{"compound": "Mg2CdZnSe4", "space_group": "I-42m", "system": "temperature: 300", "method": "HSE", "component of the lattice thermal conductivity tensor along c at 300 K (DFT-HSE06, BTE) [W/(m·K)]": 6.82}
{"compound": "HfNi2ZnAl4", "space_group": "I4/mmm", "method": "the Boltzmann equation for a metal (r2SCAN, scaled by Ziman's formula, with PBEsol's spin-orbit correction)", "electrical resistivity due to phonon scattering at 77 K in the Ziman approximation, using r2SCAN with any correction for spin-orbit interaction [micro-ohm cm]": 1.88}
{"compound": "SrGe2O5", "space_group": "Pbam", "method": "HSE", "magnetization M [Bohr magnetons per atom]": 0.00}
{"compound": "Hf4IrAg", "space_group": "P4/mmm", "method": "Eliashberg theory (on r2SCAN's linear response, with PBEsol's spin-orbit correction)", "linear specific heat coefficient γel (r2SCAN, incl. any SOC correction) [mJ/(mol K²)]": 9.50, "anisotropic Eliashberg Tc (r2SCAN, with any spin-orbit correction) [K]": 0.0, "total EPC strength": 0.29, "isotropic Migdal–Eliashberg critical temperature [K]": 0.0, "λ⟨ω²⟩ (r2SCAN, with any SOC correction) [meV²]": 51, "α²F-weighted log-average phonon energy from r2SCAN, including any correction for SOC [meV]": 11.8}
{"compound": "Ba2ZnTeO6", "space_group": "C2/m", "method": "r2SCAN, without spin-orbit coupling, over all directions", "average electron effective mass [mₑ]": 0.41}
{"compound": "ordered Cu2Te2.5Se0.5", "space_group": "Pmmn", "method": "r²SCAN", "resistivity ρ at 300 K [micro-ohm cm]": 79.7}
{"compound": "BaPdSi", "space_group": "P213", "method": "GGA-PBEsol", "rigidity modulus [GPa]": 26, "E-modulus [GPa]": 69}
{"compound": "ordered CaMg0.5Zn0.5", "space_group": "Cmcm", "method": "r²SCAN", "volume [Å³ per atom]": 27.9}
{"compound": "NiIrP", "space_group": "F-43m", "method": "the Boltzmann equation for a metal (on r2SCAN's electron-phonon coupling, with PBEsol's spin-orbit correction)", "electron MFP at 300 K (r²SCAN, incl. SOC correction if any) [nm]": 12.7, "ρph(300 K) from r2SCAN with any SOC correction [micro-ohm cm]": 10.97, "300 K resistivity of 8-nm-wide square nanowires from r2SCAN, corrected for spin-orbit interaction where applicable [micro-ohm cm]": 27.5, "electron mean free time in the Drude model at 300 K [fs]": 13.7, "ratio of worst-direction to best-direction resistivity in r2SCAN, after any SOC correction": 1.00, "ρph(300 K) along the best-conducting direction (r2SCAN, SOC-corrected where applicable) [micro-ohm cm]": 10.97}
{"compound": "TbCuAl", "space_group": "P-62m", "method": "r²SCAN", "rigidity modulus [GPa]": 43, "E-modulus [GPa]": 111}
{"compound": "Sc5Sn3", "space_group": "P63/mcm", "method": "r²SCAN", "rigidity modulus [GPa]": 56, "E-modulus [GPa]": 136}
{"compound": "SrV2O5", "space_group": "Pmmn", "method": "r2SCAN+U with independent particles and r2SCAN+U's gap", "variation of the optical absorption onset with polarisation [eV]": 0.46, "ε∞ (IPA)": 4.54, "optical absorption coefficient α at 589 nm [per μm]": 1.58, "theoretical maximum solar cell efficiency for a film 30 nm thick [%]": 4.5}
{"compound": "SrPbO2", "space_group": "C2/c", "method": "r²SCAN", "volume [Å³ per atom]": 17.8}
{"compound": "CaScAlSiO6", "space_group": "P21/c", "method": "Boltzmann equation in the hybrid HSE06", "relative coherence contribution to the lattice thermal conductivity at 300 K (BTE, HSE06) [%]": 14.61, "lattice thermal conductivity anisotropy ratio κ_max/κ_min at 300 K (BTE, HSE06)": 1.57, "LTC in the most thermally resistive direction at 300 K from the phonon Boltzmann equation at the HSE06 level [W/(m·K)]": 4.08, "mode-averaged phonon linewidth normalized by frequency at 300 K with the HSE06 hybrid functional [%]": 1.7, "orientationally averaged κph at T = 300 K from the BTE with HSE06 force constants [W/(m·K)]": 4.93}
{"compound": "In2Te2Se", "space_group": "Cc", "method": "HSE", "volume [Å³ per atom]": 35.5}
{"compound": "Mo7Tc", "space_group": "P4/mmm", "method": "r²SCAN", "rigidity modulus [GPa]": 124, "E-modulus [GPa]": 325}